First-principles data

Q: What does DFT (PBE) give for a 2D sheet of HfWS4?
A: The density of states within about 0.2 eV of the Fermi level is 0.546 states/eV per atom.

Task: estimate the optB88-vdW result for Sn4SiGe3 (space group Cm, no. 8) (+3% biaxial strain in the (001) plane, other dimensions held).
Answer: density of states within about 0.2 eV of the Fermi level 0.126 states/eV per atom, energy relative to the unstrained cell 16.98 meV/atom and mean in-plane stress, positive in tension 2.767 GPa

Q: What does DFT (LDA) give for Ba3P (space group P6_3/mcm, no. 193)?
A: The density of states within about 0.2 eV of the Fermi level is 1.315 states/eV per atom.

Task: estimate the DFT (PBE) result for ZrW2TiSi4 (space group Pmm2) (at 4 GPa).
Answer: density of states within about 0.2 eV of the Fermi level 0.397 states/eV per atom

Q: What does DFT (PBE) give for Sn4AgAu2Ni (space group P2/m, no. 10)?
A: The density of states within about 0.2 eV of the Fermi level is 0.391 states/eV per atom.

Q: What does DFT (PBE) give for Ti3Hf2N5 (space group C2/m, no. 12) (+2.25% uniaxial strain along [001], other dimensions held)?
A: The density of states within about 0.2 eV of the Fermi level is 0.410 states/eV per atom, the energy relative to the unstrained cell is 6.836 meV/atom and the uniaxial stress, positive in tension is 9.284 GPa.

Task: estimate the DFT (LDA) result for Hg2CaP2 (space group I4/mmm, no. 139).
Answer: density of states within about 0.2 eV of the Fermi level 0.350 states/eV per atom

Task: estimate the DFT (r2SCAN) result for FeCo2NiB4 (space group Pm) (at 16 GPa) (remark: doubtful).
Answer: density of states within about 0.2 eV of the Fermi level 0.255 states/eV per atom and spin polarisation near the Fermi level -11.98 %

Q: What does DFT (LDA) give for γ-titanium aluminide (space group P4/mmm, no. 123) (at 3 GPa)?
A: The density of states within about 0.2 eV of the Fermi level is 0.905 states/eV per atom and the mean Fermi velocity is 3.682 10⁵ m/s.

Q: What does DFT (PBEsol) give for SnCoCuAu (space group P3m1, no. 156)?
A: The density of states within about 0.2 eV of the Fermi level is 0.636 states/eV per atom, the mean Fermi velocity is 3.448 10⁵ m/s, the Drude plasma energy (mean over directions) is 3.943 eV, the Drude plasma energy (in the basal plane) is 4.147 eV, the Drude plasma energy (along c) is 3.498 eV and the resistivity times mean free path, ρλ (mean over directions) is 12.97 10⁻¹⁶ Ω m².

Q: What does DFT (PBEsol) give for Ag3Cd3Sn2 (space group Pmm2) (+1.5% shear strain between [001] and [100])?
A: The density of states within about 0.2 eV of the Fermi level is 0.320 states/eV per atom, the energy relative to the unstrained cell is 0.206 meV/atom and the shear stress is 0.231 GPa.

In the lab, unstrained WN (phase not stated) shows a Young's modulus of 390 GPa (single crystal).
Q: What does DFT (PBEsol) give for tungsten mononitride (space group P-6m2, no. 187) (on the lattice of TaN)?
A: The density of states within about 0.2 eV of the Fermi level is 0.518 states/eV per atom, the mean Fermi velocity is 6.889 10⁵ m/s, the shear modulus (Hill average) is 139.7 GPa, the Young's modulus (Hill average) is 365.7 GPa, the elastic constant C11 is 544.5 GPa and the elastic constant C12 is 144.7 GPa.